| Crystal | Symmetry | Theory | Remark | E_mix (ref. Ba₂ScTaO₆ and Sr₂ScTaO₆, both Fm3̄m) [meV atom⁻¹] |
|---|---|---|---|---|
| BaSrScTaO₆ | #216 | DFT-PBEsol | doubtful: the cell and its end members may not have kept one structure | 4.478 |